Calculated properties

## Al2SiTe [I-42d, tetragonal], temperature: 300
Boltzmann equation in r2SCAN+rVV10 results
r²SCAN+rVV10 κ_l,avg at room temperature: 16.1 W/m-K
smallest principal value of the lattice thermal conductivity tensor at room temperature from the Boltzmann transport equation with r²SCAN: 14.94 W/m-K
ratio of maximum to minimum directional lattice thermal conductivity at room temperature from the Boltzmann transport equation with the r2SCAN functional: 1.11
average relative linewidth ⟨Γ/ω⟩ at room temperature from the r2SCAN phonon Boltzmann equation: 0.68 %
off-diagonal share of the lattice thermal conductivity at room temperature from r2SCAN Boltzmann transport: 0.68 %

## LuZnPO [R-3m, rhombohedral], temperature: 300
Boltzmann equation in r2SCAN+rVV10 results
r²SCAN+rVV10 κ_l,avg at room temperature: 6.9 W/m-K
smallest principal value of the lattice thermal conductivity tensor at room temperature from the Boltzmann transport equation with r²SCAN: 4.53 W/m-K
ratio of maximum to minimum directional lattice thermal conductivity at room temperature from the Boltzmann transport equation with the r2SCAN functional: 1.80
average relative linewidth ⟨Γ/ω⟩ at room temperature from the r2SCAN phonon Boltzmann equation: 1.79 %
off-diagonal share of the lattice thermal conductivity at room temperature from r2SCAN Boltzmann transport: 2.49 %